DFT results

CaAu (Cmcm), (111) face; r2SCAN meta-GGA; surface energy 0.7 J/m2
MnNiAl2 (P4/mmm), (101) face; r2SCAN meta-GGA; surface energy 1.9 J/m2
Ba4In6O13 (Iba2), (010) surface; GGA-PBEsol; surface energy 1.0 J/m2
V4Al2CN (P-3m1), (10-11) face; r2SCAN meta-GGA; surface energy 2.3 J/m2
LaPd2Al2 (P4/nmm), (110) face; r2SCAN meta-GGA; surface energy 1.4 J/m2
CdIn4Sb4S (Imm2), (152) face; r2SCAN meta-GGA; surface energy 0.4 J/m2
TmCoGa3 (Pnma), (001) face; r2SCAN meta-GGA; surface energy 1.6 J/m2
Na3Au2Sn (Fmm2), (010) face; r2SCAN meta-GGA; surface energy 0.3 J/m2
NiIn5 (Pmma), (211) face, no spin; r2SCAN meta-GGA; surface energy 0.5 J/m2
La2MgMnO6 (R-3), (01-15) surface; r2SCAN meta-GGA; surface energy 1.6 J/m2
Pd4InSi (Pnma), (210) surface; r2SCAN meta-GGA; surface energy 1.3 J/m2
Ca6Zn2N (Fm-3m), (110) surface; r2SCAN meta-GGA; surface energy 0.7 J/m2
Cs2BeO2 (P21/c), (011) surface; r2SCAN meta-GGA; surface energy 0.2 J/m2
Ta3Mn7FeAl (P3m1), (0001) face; r2SCAN meta-GGA; surface energy 2.2 J/m2
Ni2O(SO4) (I4_1/amd), (110) face; r²SCAN+U; surface energy 1.0 J/m2
NaBr (P63/mmc), (10-10) surface; r2SCAN meta-GGA; surface energy 0.1 J/m2; vs measured: NaBr (Fm-3m): surface energy 0.178 J/m² ((001) face, extrapolated to 0 K, cleavage or contact angle)
Co3InC (Pm-3m), (100) face; r2SCAN meta-GGA; surface energy 1.7 J/m2
Hf6NiAl2 (P-62m), (11-20) face, no spin; r2SCAN meta-GGA; surface energy 2.0 J/m2
Sc2Ni2Si3 (Cmcm), (131) face, no spin; r2SCAN meta-GGA; surface energy 1.8 J/m2
Cd3SiO5 (P4/nmm), (001) face; r2SCAN meta-GGA; surface energy 1.2 J/m2
Ni4GeB (C2/c), (010) face, no spin; r2SCAN meta-GGA; surface energy 1.4 J/m2
La2Cu6P5 (I4/mmm), (107) surface; r2SCAN meta-GGA; surface energy 0.8 J/m2
Mo2Mn3Si (P6_3/mmc), (11-20) face; r2SCAN meta-GGA; surface energy 2.2 J/m2
chalcopyrite ZnSnAs2, (102) face; r²SCAN+rVV10; surface energy 0.8 J/m2
Ti2Cu3 (P4/nmm), (112) surface; GGA-PBEsol; surface energy 2.2 J/m2
chalcopyrite ZnSnP2, (103) face; r2SCAN meta-GGA; surface energy 0.9 J/m2
Co2AlSi (Fm-3m), (110) surface; r2SCAN meta-GGA; surface energy 1.9 J/m2
ScInTe2 (R-3m), (0001) face; r²SCAN+rVV10; surface energy 0.3 J/m2
SiSe (Pnma), (011) face; r2SCAN meta-GGA; surface energy 0.0 J/m2
SrCa(CO3)2 (Pmc21), (112) surface; r²SCAN+rVV10; surface energy 0.8 J/m2
LaO(NO3) (Pmmn), (001) face; r2SCAN meta-GGA; surface energy 0.1 J/m2
V2PdN (P6_3/mmc), (0001) face; r2SCAN meta-GGA; surface energy 2.1 J/m2